Simulation summary

At the MACE-MPA-0 (machine-learned potential) level, MnFeNb2 [Fm-3m] shows an energy of formation of -0.09 eV per atom.
According to rev-vdW-DF2, AlSc3O [Pm-3m] has a calculated band gap of 0.00 eV.